Calculated properties

compound; symmetry; experimental value; method; result
tetragonal ZnSnSb2; P-4m2; ZnSnSb2 (chalcopyrite, I-42d): band gap = 0.4 eV (298 K); HSE06; calculated energy gap 0.1 eV
Bi2Co2O7; Fd-3m; -; r²SCAN+U; "ratio of bulk modulus to shear modulus 1.96; longitudinal sound velocity vL 6.17 km/s; transverse elastic wave velocity vt 3.40 km/s; Debye-averaged speed of sound 3.79 km/s; Debye temperature 504 K; minimum phonon thermal conductivity 1.4 W/m-K"